{"formula": "CoNi3Cu4", "sg": "No. 42", "xc": "PET-OMat-S (machine-learned potential)", "V/N [Å3/atom]": 11}
{"formula": "Hf3Zr2S6Te4", "sg": "P1", "case": "neutral Te-on-S antisite (site 6 of 6), 30-atom cell, from the pure elements", "xc": "HSE06+D3(BJ)", "remark": "doubtful: it includes the strain energy of another functional's geometry", "ΔEf [eV]": 1.1}
{"formula": "Zr3Ti3CoSe2", "sg": "No. 157", "case": "neutral Co-on-Zr antisite defect, 27-atom cell, from the pure elements", "xc": "MACE-MPA-0 (machine-learned potential)", "ΔEf [eV]": 1.4}
{"formula": "TiMo4S8Se2", "case": "neutral Se-on-Mo antisite defect (site 3 of 4) in a sheet, 30-atom cell", "xc": "r²SCAN", "remark": "doubtful", "work function Φ [eV]": 5.7}
{"formula": "FeRhPd", "sg": "No. 129", "xc": "r²SCAN", "density of states within about 0.2 eV of the Fermi energy [states/eV per atom]": 0.923, "spin polarisation near the Fermi level [%]": -17.24, "maximum local spin moment [μ_B]": 3.207}
{"formula": "V10Ga6C", "sg": "No. 162", "case": "Ta-for-vanadium substitution (site 1 of 3), 1 in 20", "xc": "SG4", "density of states within about 0.4 eV of the Fermi energy [states/eV per atom]": 0.757}
{"formula": "Sc3Au2Ga4", "sg": "C2/m", "case": "(001) surface, 14.6 Å film", "xc": "r²SCAN", "work function Φ [eV]": 4.1}
{"formula": "Pt2Zn4AlSi(11-20) surface", "sg": "No. 187", "case": "6.3 Å film", "xc": "r²SCAN", "surface energy σ [J m⁻²]": 1.3}